We ran LAK on r2SCAN geometries on a Zn atom (bonded to 4 O; 3.84 Å from the defect) at an O vacancy holding two H (charge +2; as one H on metal and a hydroxyl; the missing O was bonded to 2 In and 1 Ga; nearest metals Ga at 1.7 Å, In at 2.0 Å, In at 2.4 Å, Ga at 3.3 Å and Zn at 3.8 Å) in low-density amorphous InGaZnO<sub>4</sub> (4.75 g/cm³) (remark: such values missed their lab check; a learned potential made the glass) and found that its quadrupole coupling C_Q of ⁶⁷Zn is -28.7 MHz.